Computed values

lithium iron(II) phosphate (LiFePO₄) [Pnma], element: Li
functional: DFT-HSE06
mean voltage for removing all the Li, by HSE06: 3.18 V